DFT results

## reaction Ti(N(CH3)2)N* + H* → TiN* + HN(CH3)2* on N/Ti-terminated TiN(100)
rev-vdW-DF2 results
remark: the saddle is only one stage's, and another may be higher; DFT didn't follow the whole path
Ti-N distance in the transition state (breaking bond): 2.67 Å
N-H distance in the transition state (forming bond): 1.04 Å
magnitude of the transition state's imaginary frequency (rigid slab): 158 cm-1
net Bader charge on the adsorbate in the transition state: -0.11 e
zero-point correction to the forward barrier: 0.17 eV